- tin disulfide (space group C2/m), Te at the S position (TeS), 1 in 24: PET-OMat-S+D3(BJ) (machine-learned potential) ΔE_sub 0.63 eV
- TiRuIrSn (space group I-4m2), Bi substituting for Sn, 1 in 8: HSE06 hybrid DFT ΔE_sub 1.71 eV
- Pt₂AgSn₄ (space group R3̄m), Ga at the Sn position (GaSn) (4-fold site), 1 in 16: DFT (PBEsol) ΔE_sub -0.12 eV
- Ag₂TcBr₆, Zn at the Ag position (ZnAg) in a sheet, 1 in 8: r2SCAN+D3(BJ) ΔE_sub -1.56 eV
- LaFeSi₂ (space group Cmcm), As at the Si position (AsSi) (5-fold site), 1 in 16: PET-OMAD-S (machine-learned potential) ΔE_sub -0.07 eV
- In₄Ga₃As₃Sb₄ (space group P1), Cd at the In position (CdIn) (site 1 of 4), 1 in 8: r2SCAN meta-GGA (remark: doubtful) ΔE_sub 0.54 eV
- InAl₃PAs₃ (space group P3m1), S at the P position (SP) (next to 3 Al and 1 In), 1 in 6: MACE-MPA-0 (machine-learned potential) ΔE_sub -0.37 eV
- ZrMo₂B₄ (space group C2/m), W at the Mo position (WMo), 1 in 10: PET-OMat-S (machine-learned potential) ΔE_sub 0.18 eV